Compound	Symmetry	System	Theory	Remark	Formation energy [eV per atom]
CoCu	P4/mmm	1 + 1 superlattice	PBEsol	doubtful: it includes the strain energy of another functional's geometry	0.21
Mo₆IrPt	Pm3̄	superlattice with 1/1 periodicity	PET-MAD-S 1.6 (machine-learned potential)	-	-0.09
Mg3O2Se	P-3m1	-	SevenNet-l3i5 (machine-learned potential)	-	-1.88
ordered Ta₀.₅Nb₀.₅As₀.₅P₀.₅	Imm2	-	PET-OMAD-S (machine-learned potential)	-	-0.86